Compound & Space group & Case & Method & Remark & Result \\
\hline
U$_{2}$Co$_{2}$In & P4/mbm & - & r2SCAN+rVV10 & - & DOS near E$_{F}$ (about ±0.4 eV) 1.829 states/eV per atom \\
BaPtBiO$_{6}$ & P312 & - & r2SCAN+SOC & - & DOS near E$_{F}$ (about ±0.4 eV) 0.457 states/eV per atom \\
Y3C & Immm & Zr substituting for Y (site 1 of 2), 1 in 27 & GGA-PBEsol & - & DOS near E$_{F}$ (about ±0.4 eV) 1.133 states/eV per atom \\
MgLu$_{2}$Ge$_{2}$ & P4/mbm & - & AM05 & - & DOS near E$_{F}$ (about ±0.4 eV) 0.300 states/eV per atom \\
LaCu2GeSi & I4mm & neutral Cu-on-Si antisite, 25-atom cell & r2SCAN+SOC & - & DOS near E$_{F}$ (about ±0.4 eV) 0.337 states/eV per atom \\
SrAlSi$_{2}$ & P$\bar{3}$m1 & Sn substituting for Al (Sn$_{Al}$), dopant: Sn, 25% & r²SCAN & - & DOS near E$_{F}$ (about ±0.4 eV) 0.266 states/eV per atom \\
LaPtAs & P63/mmc & neutral La vacancy (site 1 of 2), 36-atom cell & HSE & - & DOS near E$_{F}$ (about ±0.4 eV) 0.235 states/eV per atom \\
Ga$_{3}$B$_{5}$N$_{7}$As & R3m & Be substituting for B (Be$_{B}$) (site 3 of 5), dopant: Be, 20% & r²SCAN & - & DOS near E$_{F}$ (about ±0.4 eV) 0.144 states/eV per atom \\
Zr$_{3}$GaN$_{2}$ & P6$_{3}$/mmc & C substituting for N (C$_{N}$), site fraction 1/12 & SOGGA & - & DOS near E$_{F}$ (about ±0.4 eV) 0.442 states/eV per atom \\
NbTi$_{3}$O$_{8}$ & Pmm2 & F substituting for O (F$_{O}$) (site 2 of 6), site fraction 1/16 & HSE & - & DOS near E$_{F}$ (about ±0.4 eV) 0.319 states/eV per atom \\
Mo$_{8}$Ru & I4/mmm & neutral Mo-site vacancy (V$_{Mo}$) (next to 8 Mo), 27 atoms per supercell & HSE & - & DOS near E$_{F}$ (about ±0.4 eV) 0.568 states/eV per atom \\
Sc$_{3}$Rh$_{2}$Pt & P4/mmm & Ti substituting for Sc (Ti$_{Sc}$) (next to 4 Pt and 4 Rh), dopant: Ti, 16.7% & OFR2 & - & DOS near E$_{F}$ (about ±0.4 eV) 0.701 states/eV per atom \\
Ca$_{3}$Au$_{2}$Zn$_{9}$ & C2/m & - & mBEEF & - & DOS near E$_{F}$ (about ±0.4 eV) 0.368 states/eV per atom \\
Zr$_{6}$AuGa & Pm$\bar{3}$ & Al substituting for Ga (Al$_{Ga}$), site fraction 1/4 & r²SCAN & - & DOS near E$_{F}$ (about ±0.4 eV) 0.872 states/eV per atom \\
Sn$_{4}$AsTe$_{2}$S & P2/m & neutral Sn-site vacancy (V$_{Sn}$) (next to 1 As, 2 S and 3 Te), 32 atoms per supercell & HSE & - & DOS near E$_{F}$ (about ±0.4 eV) 0.375 states/eV per atom \\
Ti3Pd5 & P4/mmm & Be substituting for Pd (next to 2 Pd and 8 Ti), 5% Be & HSE & - & DOS near E$_{F}$ (about ±0.4 eV) 0.462 states/eV per atom \\
NiCuSn$_{6}$ & R$\bar{3}$ & - & r2SCAN+SOC & - & DOS near E$_{F}$ (about ±0.4 eV) 0.420 states/eV per atom \\
ZrTa$_{3}$C$_{4}$ & I4/mmm & neutral Ta-site vacancy (V$_{Ta}$) (site 1 of 2), 40 atoms per supercell & r²SCAN & - & DOS near E$_{F}$ (about ±0.4 eV) 0.244 states/eV per atom \\
Sr2SnGe2 & P4/mbm & neutral Sn-on-Ge antisite, 30-atom cell & r²SCAN & - & DOS near E$_{F}$ (about ±0.4 eV) 0.414 states/eV per atom \\
Ba$_{2}$As & Pnma & neutral Ba-site vacancy (V$_{Ba}$) (10-fold site), 24 atoms per supercell & r2SCAN+SOC & - & DOS near E$_{F}$ (about ±0.4 eV) 0.736 states/eV per atom \\
Sn$_{5}$Si$_{2}$Ge$_{7}$ & R3m & neutral Ge-site vacancy (V$_{Ge}$) (site 2 of 7), 42 atoms per supercell & r2SCAN+SOC & doubtful: a label or description may not fit the structure that was computed & DOS near E$_{F}$ (about ±0.4 eV) 0.184 states/eV per atom \\
Hf3Ta2Ga3 & P63/mcm & - & MS0 & - & DOS near E$_{F}$ (about ±0.4 eV) 0.569 states/eV per atom \\
SrLaAg$_{2}$Ge$_{2}$ & P$\bar{3}$m1 & neutral interstitial H atom (H$_{i}$), 24 atoms per supercell & BEEF-vdW & - & DOS near E$_{F}$ (about ±0.4 eV) 0.493 states/eV per atom \\
CoRu$_{3}$Ag$_{6}$Cu$_{6}$ & Pm & - & GGA-PBEsol & - & DOS near E$_{F}$ (about ±0.4 eV) 0.730 states/eV per atom; spin polarization around the Fermi energy -14.18 %; highest spin moment of any atom 1.593 Bohr magnetons; excess enthalpy over a mechanical mixture of R$\bar{3}$m Co$_{2}$Ag$_{3}$Cu$_{3}$ and R$\bar{3}$m Ru$_{2}$Ag$_{3}$Cu$_{3}$ 4.303 meV per atom \\